Simulation summary

LDA predicts that Ba6S5Te (C2/m) (remark: doubtful: it includes the strain energy of another functional's geometry) has a ΔE_f of -2.1 eV/atom. MACE-MPA-0 (machine-learned potential) gives WRu3 (Pmmn) a ΔE_f of 0.0 eV/atom. MACE-MPA-0 (machine-learned potential) predicts that TiVGe (I4/mmm) has a G_H of 76.82 GPa, a Young's modulus E in the Hill approximation of 197.1 GPa, an elastic modulus C11 of 212.1 GPa, an elastic modulus C12 of 150.5 GPa, an elastic modulus C13 of 86.35 GPa and an elastic modulus C33 of 290.1 GPa. GGA-PBEsol predicts that SrZn2As2 (P-3m1) has a mean atomic volume of 22 Å³/atom. GW (G₀W₀@HSE06) predicts that YTlSnI6 (P312) has a theoretical energy gap of 4.3 eV. GGA-PBEsol predicts that Ta2O5 (Pmmn) (+4.5% (001) biaxial strain) has a frequency of the highest optical mode at Γ in the computed cell of 816.4 cm-1, an elastic strain energy of 86.56 meV per atom and an average in-plane stress (σ_xx + σ_yy)/2 (tensile > 0) of 20.30 GPa. GGA-PBEsol gives AgSeO3 (P21/m) (remark: without LO-TO splitting) a highest Γ-point phonon frequency of 767 cm-1. MACE-MPA-0 (machine-learned potential) predicts that CuMn2As2O8 (P-1) (remark: without LO-TO splitting) has a highest Γ-point phonon frequency of 810 cm-1.